DFT results

a-InGaZnO4 model prepared by cooling at 270 K/ps, Zn atom (bonded to 4 O; 2.47 Å from the defect) at an O vacancy holding two H (charge +2; as one H on metal and a hydroxyl; the missing O was bonded to 1 In, 1 Ga and 2 Zn; nearest metals Ga at 1.8 Å, In at 2.1 Å, Zn at 2.4 Å, Zn at 2.5 Å and In at 3.5 Å); LAK on r2SCAN geometries (remark: such values missed their lab check; a learned potential made the glass); C_Q(⁶⁷Zn) -20.7 MHz